Compound  Symmetry  Case  Functional  Remark  Log10 of the defect's own diffusion coefficient in cm²/s at 300 °C (along c)
Si2 W1  I4/mmm, no. 139  vacant tungsten site (VW)  RPBE + transition-state theory with r²SCAN vibrations  the same calculation in r2SCAN missed its lab check on diffusion in compounds  -59.9